Q: What does MACE-MPA-0 (machine-learned potential) give for BaVO$_2$H in P4/mmm?
A: The G$_{VRH}$ is 51.31 GPa, the Young's modulus (Voigt–Reuss–Hill average) is 130.8 GPa, the elastic constant C$_{11}$ is 156.5 GPa, the elastic constant C$_{12}$ is 97.09 GPa, the elastic constant C$_{13}$ is 59.97 GPa and the elastic constant C$_{33}$ is 136.9 GPa.

Task: estimate the PET-OMat-S (machine-learned potential) result for Zr$_3$WSe$_6$ in R$\bar{3}$.
Answer: G$_{VRH}$ 43.09 GPa, Young's modulus (Voigt–Reuss–Hill average) 108.4 GPa, elastic constant C$_{11}$ 114.2 GPa, elastic constant C$_{12}$ 37.82 GPa, elastic constant C$_{13}$ 63.68 GPa and elastic constant C$_{33}$ 117.8 GPa

Q: What does PET-MAD-S 1.6 (machine-learned potential) give for ordered Hf$_{0.2}$Zr$_{0.8}$N in I4/mmm?
A: The G$_{VRH}$ is 132.0 GPa, the Young's modulus (Voigt–Reuss–Hill average) is 327.7 GPa, the elastic constant C$_{11}$ is 376.8 GPa, the elastic constant C$_{12}$ is 181.5 GPa, the elastic constant C$_{13}$ is 75.52 GPa and the elastic constant C$_{33}$ is 482.0 GPa.

Task: estimate the MACE-MPA-0 (machine-learned potential) result for InGaNAs in Pmm2 (remark: doubtful: it relaxed to a cell whose proportions differ from the given one's by over 8%).
Answer: G$_{VRH}$ 19.96 GPa, Young's modulus (Voigt–Reuss–Hill average) 54.90 GPa, Poisson's ratio (Hill) 0.376, hardness (Vickers, empirical estimate) 3.013 GPa, polycrystalline P-wave velocity 4.115 km s⁻¹ and transverse sound velocity v$_t$ of the polycrystalline aggregate 1.837 km s⁻¹

Q: What does PET-MAD-S 1.6+D3(BJ) (machine-learned potential) give for NaH$_2$I in P2$_1$/m (remark: doubtful)?
A: The G$_{VRH}$ is 6.29 GPa, the Young's modulus (Voigt–Reuss–Hill average) is 15.65 GPa and the Poisson's ratio (Hill) is 0.245.

Q: What does r²SCAN give for YGeTaO6 in P-31c?
A: The G$_{VRH}$ is 79.76 GPa, the Young's modulus (Voigt–Reuss–Hill average) is 207.4 GPa, the elastic constant C$_{11}$ is 331.9 GPa, the elastic constant C$_{12}$ is 152.8 GPa and the elastic constant C$_{13}$ is 110.8 GPa.

Task: estimate the rev-vdW-DF2 result for AlSCl in R3m.
Answer: G$_{VRH}$ 16.28 GPa, Young's modulus (Voigt–Reuss–Hill average) 41.03 GPa, elastic constant C$_{11}$ 91.03 GPa, elastic constant C$_{12}$ 25.12 GPa and elastic constant C$_{13}$ 7.48 GPa

Task: estimate the SevenNet-0 (machine-learned potential) result for Ge in P43212.
Answer: G$_{VRH}$ 9.18 GPa, Young's modulus (Voigt–Reuss–Hill average) 25.57 GPa, elastic constant C$_{11}$ 63.49 GPa, elastic constant C$_{12}$ 44.80 GPa, elastic constant C$_{13}$ 31.82 GPa and elastic constant C$_{33}$ 38.07 GPa
In experiments on Ge (Fd-3m), the shear modulus is 54.6 GPa and the Young's modulus is 131.7 GPa (298 K).

Task: estimate the PET-OMat-S (machine-learned potential) result for BaAuN in C2/c.
Answer: G$_{VRH}$ 16.96 GPa, Young's modulus (Voigt–Reuss–Hill average) 44.68 GPa, Poisson's ratio (Hill) 0.317, polycrystalline P-wave velocity 2.806 km s⁻¹, transverse sound velocity v$_t$ of the polycrystalline aggregate 1.451 km s⁻¹ and Debye temperature from elastic wave velocities 167.8 K

Task: estimate the MACE-MPA-0 (machine-learned potential) result for Zr5Al2C3 in R-3m.
Answer: G$_{VRH}$ 98.99 GPa, Young's modulus (Voigt–Reuss–Hill average) 244.7 GPa, elastic constant C$_{11}$ 283.1 GPa, elastic constant C$_{12}$ 93.18 GPa, elastic constant C$_{13}$ 86.09 GPa and elastic constant C$_{33}$ 294.9 GPa

Task: estimate the PET-OMat-S (machine-learned potential) result for WCo2Ni2Al5 in R3m.
Answer: G$_{VRH}$ 56.81 GPa, Young's modulus (Voigt–Reuss–Hill average) 152.6 GPa, elastic constant C$_{11}$ 256.3 GPa, elastic constant C$_{12}$ 106.0 GPa, elastic constant C$_{13}$ 118.0 GPa and elastic constant C$_{33}$ 257.9 GPa

Task: estimate the MACE-MPA-0 (machine-learned potential) result for ZnAg$_3$ in Pm$\bar{3}$m.
Answer: G$_{VRH}$ 25.64 GPa, Young's modulus (Voigt–Reuss–Hill average) 69.43 GPa, elastic constant C$_{11}$ 95.58 GPa, elastic constant C$_{12}$ 71.09 GPa, elastic constant C$_{44}$ 41.85 GPa and Poisson's ratio (Hill) 0.354

Task: estimate the PET-OMat-S (machine-learned potential) result for CsMnBr3 in Pm-3m.
Answer: G$_{VRH}$ 14.16 GPa, Young's modulus (Voigt–Reuss–Hill average) 36.04 GPa, highest Gamma-point phonon wavenumber of the calculated cell 160.4 cm-1, Poisson's ratio (Hill) 0.272, polycrystalline P-wave velocity 3.208 km s⁻¹ and transverse sound velocity v$_t$ of the polycrystalline aggregate 1.794 km s⁻¹

Task: estimate the GGA-PBEsol result for wurtzite mercury sulfide in P6$_3$mc (remark: doubtful: the result may have an error that comes from the set-up or the analysis).
Answer: G$_{VRH}$ 11.54 GPa, Young's modulus (Voigt–Reuss–Hill average) 32.52 GPa, elastic constant C$_{11}$ 73.87 GPa and elastic constant C$_{12}$ 59.14 GPa

Task: estimate the PET-OMat-S (machine-learned potential) result for Ba$_2$IrCuAl$_4$ in Amm2.
Answer: G$_{VRH}$ 26.46 GPa, Young's modulus (Voigt–Reuss–Hill average) 67.55 GPa, Poisson's ratio (Hill) 0.276, polycrystalline P-wave velocity 3.946 km s⁻¹, transverse sound velocity v$_t$ of the polycrystalline aggregate 2.194 km s⁻¹ and Debye temperature from elastic wave velocities 251.8 K

Task: estimate the GGA-PBEsol result for BaGeBr6 in Fm-3m.
Answer: G$_{VRH}$ 4.82 GPa, Young's modulus (Voigt–Reuss–Hill average) 13.30 GPa, elastic constant C$_{11}$ 48.00 GPa, elastic constant C$_{12}$ 3.85 GPa and elastic constant C$_{44}$ 0.36 GPa